Simulation summary

1. MgHfPt2Bi2 (#122): r2SCAN net magnetic moment μ 0.0 μB/atom
2. Sr8Fe3N8 (#12): PBE net magnetic moment μ 0.0 μB/atom
3. Ta2Ni9Zn (I4/mmm): PBEsol net magnetic moment μ 0.0 μB/atom
4. NiPd2F9 (#150): r2SCAN+U net magnetic moment μ 0.1 μB/atom
5. TaBe3 (#166): PBE net magnetic moment μ 0.0 μB/atom
6. rock-salt EuTe (#225): PBE net magnetic moment μ 3.5 μB/atom
7. RbTiI3 (#194): r2SCAN+rVV10 net magnetic moment μ 0.0 μB/atom
8. CsFe2Cl7 (#4): PBE net magnetic moment μ 0.0 μB/atom
9. Hg2SnSe4 (#7): r2SCAN+rVV10 net magnetic moment μ 0.0 μB/atom
10. Cr5Ga2Si (#140): r2SCAN net magnetic moment μ 0.0 μB/atom
11. BaZnF4 (Cmc21): r2SCAN+rVV10 net magnetic moment μ 0.0 μB/atom
12. MgFeO3 (#146): r2SCAN+U net magnetic moment μ 0.8 μB/atom
13. Mn2NiBe (#51): r2SCAN+rVV10 net magnetic moment μ 0.0 μB/atom
14. L12 MnZn3 (#221): r2SCAN net magnetic moment μ 0.0 μB/atom
15. Tl6GeI10 (#163): r2SCAN+rVV10 net magnetic moment μ 0.0 μB/atom
16. Sc3Os2B (Fd-3m): r2SCAN net magnetic moment μ 0.1 μB/atom
17. PtBr2 (#12): r2SCAN+rVV10 net magnetic moment μ 0.0 μB/atom
18. La3MnSb2O3 (#129): r2SCAN net magnetic moment μ 0.0 μB/atom
19. MgSnAsP (I212121): r2SCAN+rVV10 net magnetic moment μ 0.0 μB/atom
20. LiMnP (#62): HSE06 net magnetic moment μ 0.0 μB/atom
21. Na2Al2Ti2O7 (#1): r2SCAN+U net magnetic moment μ 0.2 μB/atom
22. CuHgAlI6 (#5): r2SCAN+rVV10 net magnetic moment μ 0.0 μB/atom
23. KTaTe2 (#166): r2SCAN net magnetic moment μ 0.0 μB/atom
24. LiFe7N2 (#139): r2SCAN net magnetic moment μ 1.9 μB/atom